First-principles data

Within PET-OMat-S+D3(BJ) (machine-learned potential), MgZn$_3$Hg$_2$S$_2$Se$_4$ (Cm, no. 8) is found to have a formation energy of -0.63 eV atom⁻¹.